Computed values

1. diamond cubic Si, complex formed by a monovacancy and a substitutional Te impurity (V_Si–Te_Si), charge +1, spin 1/2, about Cs symmetry, nucleus: Si with 4 Si at 2.34 to 2.38 Å, 5.94 Å from the atom with the most spin, mean of 2 alike: DD-PBE0 on HSE06 geometries (remark: the isotropic part lacks core polarization) A_iso(²⁹Si) -13.6 MHz, ²⁹Si anisotropic hyperfine parameter b (with A∥ = a + 2b) -3.20 MHz